Calculated properties

With r²SCAN+rVV10, we obtain for Cs6O6U [R-3, No. 148] an electron effective mass m_n* (density of states) of 17 mₑ, a 300 K effective density of conduction-band states N_C of 1.7e+21 cm⁻³, an energy of the next conduction band above the lowest one of 0.13 eV, a hole effective mass m_p* of 2.6 mₑ, a density-of-states mass m_d* for holes of 7.7 mₑ and an effective DOS N_v (T = 300 K) of 5.3e+20 cm⁻³.

With r²SCAN+rVV10, we obtain for C8H10Br2MnN4O2 [C2/c, No. 15] an electron effective mass m_n* (density of states) of 7.3 mₑ, a 300 K effective density of conduction-band states N_C of 5e+20 cm⁻³, an energy difference from the first conduction band to the next with the same spin of 0.07 eV, a density-of-states mass m_d* for holes of 16 mₑ, an effective DOS N_v (T = 300 K) of 1.7e+21 cm⁻³ and a valence-band separation E_v1 − E_v2 within the VBM spin channel of 0.16 eV.

Calculations on MoNbO6Sn [P42nm, No. 102] with r²SCAN+U yield an electron effective mass m_n* (density of states) of 3.7 mₑ, a 300 K effective density of conduction-band states N_C of 1.8e+20 cm⁻³, an energy difference from the first conduction band to the next with the same spin of 0.36 eV, a hole effective mass m_p* of 3.4 mₑ, a density-of-states mass m_d* for holes of 8.4 mₑ and an effective DOS N_v (T = 300 K) of 6.1e+20 cm⁻³.

With r²SCAN+rVV10, we obtain for AgBr6CsLa [C2, No. 5] an electron effective mass m_n* (density of states) of 11 mₑ, a 300 K effective density of conduction-band states N_C of 9.7e+20 cm⁻³, an energy difference from the first conduction band to the next with the same spin of 3.14 eV, a hole effective mass m_p* of 23 mₑ, a density-of-states mass m_d* for holes of 11 mₑ and an effective DOS N_v (T = 300 K) of 9e+20 cm⁻³.

Calculations on AuBiIn4Se8 [R3m, No. 160] with r²SCAN+rVV10 yield an electron effective mass m_n* (density of states) of 0.37 mₑ, a 300 K effective density of conduction-band states N_C of 5.7e+18 cm⁻³, an energy of the next conduction band above the lowest one of 0.71 eV, a hole effective mass m_p* of 1.4 mₑ, a density-of-states mass m_d* for holes of 7.8 mₑ and an effective DOS N_v (T = 300 K) of 5.5e+20 cm⁻³.

With r²SCAN, we obtain for Li3O6Rh2Sc [C2/m, No. 12] an electron effective mass m_n* (density of states) of 3.1 mₑ, a 300 K effective density of conduction-band states N_C of 1.4e+20 cm⁻³, an energy of the next conduction band above the lowest one of 0.18 eV, a hole effective mass m_p* of 3.5 mₑ, a density-of-states mass m_d* for holes of 3.8 mₑ and an effective DOS N_v (T = 300 K) of 1.9e+20 cm⁻³.

With r²SCAN, we obtain for Al3FO6Sr2 [P-1, No. 2] an electron effective mass m_n* (density of states) of 0.45 mₑ, a 300 K effective density of conduction-band states N_C of 7.5e+18 cm⁻³, an energy of the next conduction band above the lowest one of 1.20 eV, a hole effective mass m_p* of 28 mₑ, a density-of-states mass m_d* for holes of 12 mₑ and an effective DOS N_v (T = 300 K) of 1.1e+21 cm⁻³.

Calculations on Pa3UN7 [Cmcm] with r²SCAN yield an electron effective mass m_n* (density of states) of 13 mₑ, a 300 K effective density of conduction-band states N_C of 1.2e+21 cm⁻³, an energy of the next conduction band above the lowest one of 0.00 eV, a hole effective mass m_p* of 1.8 mₑ, a density-of-states mass m_d* for holes of 2.7 mₑ and an effective DOS N_v (T = 300 K) of 1.1e+20 cm⁻³.

Calculations on C2H6ClCuN7 [P21/c, No. 14] with r²SCAN+rVV10 yield an electron effective mass m_n* (density of states) of 12 mₑ, a 300 K effective density of conduction-band states N_C of 1.1e+21 cm⁻³, an energy difference from the first conduction band to the next with the same spin of 0.00 eV, a hole effective mass m_p* of 23 mₑ, a density-of-states mass m_d* for holes of 8.5 mₑ and an effective DOS N_v (T = 300 K) of 6.2e+20 cm⁻³.

Calculations on FeGeO4Zn [P4122, No. 91] with r²SCAN+U yield an electron effective mass m_n* (density of states) of 0.34 mₑ, a 300 K effective density of conduction-band states N_C of 4.9e+18 cm⁻³, an energy difference from the first conduction band to the next with the same spin of 1.63 eV, a hole effective mass m_p* of 37 mₑ, a density-of-states mass m_d* for holes of 24 mₑ and an effective DOS N_v (T = 300 K) of 2.9e+21 cm⁻³.

Calculations on AgF6Si [P-1, No. 2] with r²SCAN yield an electron effective mass m_n* (density of states) of 15 mₑ, a 300 K effective density of conduction-band states N_C of 1.5e+21 cm⁻³, an energy distance to the bottom of the conduction band of opposite spin of 4.85 eV, a hole effective mass m_p* of 6.0 mₑ, a density-of-states mass m_d* for holes of 3.5 mₑ and an effective DOS N_v (T = 300 K) of 1.7e+20 cm⁻³.

Calculations on C28H22N2Nd2O18 [P-1, No. 2] with r²SCAN+rVV10 yield an electron effective mass m_n* (density of states) of 9.9 mₑ, a 300 K effective density of conduction-band states N_C of 7.8e+20 cm⁻³, an energy of the next conduction band above the lowest one of 0.00 eV, a hole effective mass m_p* of 6.8 mₑ, a density-of-states mass m_d* for holes of 6.7 mₑ and an effective DOS N_v (T = 300 K) of 4.4e+20 cm⁻³.

With r²SCAN+rVV10, we obtain for C20H10Cl2N2O2 [P-1, No. 2] an electron effective mass m_n* (density of states) of 3.0 mₑ, a 300 K effective density of conduction-band states N_C of 1.3e+20 cm⁻³, an energy of the next conduction band above the lowest one of 1.12 eV, a hole effective mass m_p* of 26 mₑ, a density-of-states mass m_d* for holes of 14 mₑ and an effective DOS N_v (T = 300 K) of 1.3e+21 cm⁻³.

Calculations on BaNaO4V [Cmcm, No. 63] with r²SCAN yield an electron effective mass m_n* (density of states) of 1.9 mₑ, a 300 K effective density of conduction-band states N_C of 6.6e+19 cm⁻³, an energy of the next conduction band above the lowest one of 0.13 eV, a hole effective mass m_p* of 2.5 mₑ, a density-of-states mass m_d* for holes of 2.6 mₑ and an effective DOS N_v (T = 300 K) of 1e+20 cm⁻³.

Calculations on Ni3OF5 [Amm2] with r²SCAN+U yield an electron effective mass m_n* (density of states) of 12 mₑ, a 300 K effective density of conduction-band states N_C of 1.1e+21 cm⁻³, an energy difference from the first conduction band to the next with the same spin of 0.16 eV, a hole effective mass m_p* of 2.1 mₑ, a density-of-states mass m_d* for holes of 3.2 mₑ and an effective DOS N_v (T = 300 K) of 1.5e+20 cm⁻³.

With r²SCAN+U, we obtain for Ra3Mn2RuO9 [R3m] an electron effective mass m_n* (density of states) of 14 mₑ, a 300 K effective density of conduction-band states N_C of 1.3e+21 cm⁻³, an energy difference from the first conduction band to the next with the same spin of 0.02 eV, a hole effective mass m_p* of 7.8 mₑ, a density-of-states mass m_d* for holes of 7.2 mₑ and an effective DOS N_v (T = 300 K) of 4.8e+20 cm⁻³.